DFT (LDA) gives a (11-20)-oriented surface of HfCu2 in P6/mmm (d_slab = 12.7 Å) a D(E) averaged from about 0.2 eV below to about 0.2 eV above EF of 0.683 states/eV per atom. PBEsol+DMFT gives InRhF6 in C2/m a maximum long-time d-shell magnetic moment in the paramagnetic phase of 0.032 μB and a largest equal-time local magnetic moment of any d shell of 0.783 μB. r2SCAN+rVV10 predicts that Hf2FeIr in P4/mmm has a D(E) averaged from about 0.4 eV below to about 0.4 eV above EF of 0.553 states/eV per atom, a spin polarisation in the vicinity of the Fermi level of 18.54 % and a highest spin moment of any atom of 1.606 μB. TM gives a 2D sheet of Pt2SSe3 (remark: doubtful) an ionization energy of 6.0 eV.